DFT results

W2SeTe3 (Imm2, orthorhombic), Imm2-type order, 29% pairs of dissimilar atoms | DFT-LDA | energy relative to the Imm2 ordering with 36% unlike pairs -3.054 meV/atom